[r²SCAN+rVV10 with HSE06 band edges] F-43m BP(111)B on P-3m1 ZrSe2(0001): valence offset (film less substrate) = 0.0227 eV, conduction offset (film less substrate) = 1.13 eV
[r²SCAN+rVV10 with HSE06 band edges] Fm-3m BaO(100) on P4/nmm PrSF(001) (remark: 4f levels left out): valence offset (film less substrate) = 1.45 eV, conduction offset (film less substrate) = 2.60 eV
[r²SCAN+rVV10] rhombohedral NaScO2 (10-14) on top of tetragonal barium titanate (100): work of separation = 1.15 J/m², shortest distance across = 1.93 Å, interface dipole = -1.62 eV
[HSE06 with r²SCAN's spin-orbit shift] Bi2Te3 on MgAl2Se4: theoretical lower sheet's gap = 2.10 eV
[r²SCAN+rVV10] orthorhombic Ag2BaSnS4 (001) on top of half-Heusler ThNiSn (110): work of separation = 1.88 J/m², shortest distance across = 2.29 Å, interface dipole = 1.20 eV
[r²SCAN+rVV10] rhombohedral molybdenum disulfide (0001) on top of cubic gallium arsenide (111)A, lattice match 3: work of separation = 0.369 J/m², shortest distance across = 3.25 Å, interface dipole = 0.247 eV
[r²SCAN+rVV10 with HSE06 band edges] film of tantalum (110) on potassium bromide (001): electron barrier = 1.77 eV
[r²SCAN+rVV10] orthorhombic lead zirconate (001) on top of tetragonal AlInP2 (100) [zincblende (110)]: work of separation = 1.29 J/m², shortest distance across = 1.75 Å, interface dipole = -2.34 eV
[r²SCAN+rVV10 with HSE06 band edges] cubic YZn (110) on rhombohedral KLaTe2 (10-14) (remark: this method failed a lab check: a barrier's change between two metals on one substrate): electron barrier = 0.321 eV, hole barrier = 1.64 eV
[r²SCAN+rVV10] tetragonal boron arsenate (100) on top of cubic xenon (100): work of separation = 0.121 J/m², shortest distance across = 3.46 Å, interface dipole = 0.0438 eV
[r²SCAN+rVV10 with HSE06 band edges] C49 zirconium disilicide (021) on rhombohedral cesium germanium iodide (11-20) (remark: this method failed a lab check: a barrier's change between two metals on one substrate): electron barrier = 0.718 eV, hole barrier = 0.350 eV
[r²SCAN+rVV10 with HSE06 band edges] Fm-3m BaSe(100) on P21/c HfO2(11-1): valence offset (film less substrate) = 2.40 eV, conduction offset (film less substrate) = -0.600 eV
[r2SCAN] FeNi4Zn3(001) surface (P4/mmm, no. 123): surface energy = 1.85 J/m2
[r²SCAN+rVV10] orthorhombic ruthenium diboride (110) on top of monoclinic magnesium molybdate (110) (remark: this method failed a lab check: work of separation): work of separation = 0.710 J/m²
[r²SCAN+rVV10] C15 ScNi2 (100) on top of tetragonal tin dioxide (100) (remark: this method failed a lab check: work of separation): work of separation = 3.79 J/m²
[r²SCAN+rVV10 with HSE06 band edges] tetragonal KGa3 (112)/cubic silicon (100): valence offset (film less substrate) = 0.354 eV, conduction offset (film less substrate) = -0.242 eV
[r2SCAN] Ca on Ge(110): interface energy = -2.34 J/m²
[r²SCAN+rVV10 with HSE06 band edges] cubic gallium arsenide (110)/silica (100) [P41212]: valence offset (film less substrate) = 3.43 eV, conduction offset (film less substrate) = -2.81 eV
[r²SCAN+rVV10] monolayer yttrium oxyiodide stacked on monolayer phosphorene: binding energy = 13.7 meV/Å², spacing = 3.71 Å, interface dipole = -0.116 eV
[r²SCAN+rVV10] hexagonal hafnium diboride (10-11) on top of cubic MgRh2O4 (110) (remark: this method failed a lab check: work of separation): work of separation = 4.28 J/m²
[HSE06+SOC] In0.4375Al0.5625As0.75Sb0.25/In0.4375Al0.5625As0.25Sb0.75 on InAs(001): electron barrier from the first layer into the second = 0.405 eV, hole barrier from the first layer into the second = -0.332 eV, theoretical first layer's gap = 1.02 eV, theoretical second layer's gap = 1.09 eV
[r²SCAN+rVV10] LaPtGe2 (Cmcm, no. 63): work of adhesion to MgO(001) by r2SCAN+rVV10 = 0.79 J/m²
[r²SCAN+rVV10] bcc chromium (110) on top of cubic iron (110): work of separation = 5.65 J/m², shortest distance across = 2.52 Å, contact potential = 0.00956 eV
[HSE06+SOC] In0.5625Al0.1875Ga0.25As0.625P0.375/In0.625Al0.125Ga0.25As heterojunction, strained to InP (001): electron barrier from the first layer into the second = -0.257 eV, hole barrier from the first layer into the second = -0.182 eV, theoretical first layer's gap = 1.17 eV, theoretical second layer's gap = 0.730 eV
[r²SCAN+rVV10] cubic thorium mononitride (111) on top of Heusler Co2MnSn (111): work of separation = 4.07 J/m², shortest distance across = 2.24 Å, contact potential = -0.418 eV
[r²SCAN+rVV10] fcc silver (111) on top of cubic cesium hexachloroplumbate(IV) (111): shortest distance across = 2.61 Å, interface dipole = -0.699 eV
[r²SCAN+rVV10 with HSE06 band edges] orthorhombic InGaN2 (100) [wurtzite (11-20)]/tetragonal barium titanate (100): valence offset (film less substrate) = 1.19 eV, conduction offset (film less substrate) = -0.504 eV
[r²SCAN+rVV10 with HSE06 band edges] film of hafnium (0001) on lanthanum scandate (010): electron barrier = 1.81 eV
[r²SCAN+rVV10 with HSE06 band edges] trigonal lanthanum oxide (0001)/fluorite thorium dioxide (111): valence offset (film less substrate) = -0.163 eV, conduction offset (film less substrate) = -0.920 eV
[r2SCAN] Nb3Mo5 (Im-3m): volume = 16.4 Å³/atom
[r²SCAN+rVV10 with HSE06 band edges] cubic strontium telluride (100)/half-Heusler NdPdBi (100) (remark: 4f levels left out): valence offset (film less substrate) = -2.02 eV, conduction offset (film less substrate) = -0.0329 eV
[r²SCAN+rVV10] tetragonal tin (100) on top of tetragonal zinc tin arsenide (101), lattice match 2: shortest distance across = 2.68 Å, interface dipole = -0.839 eV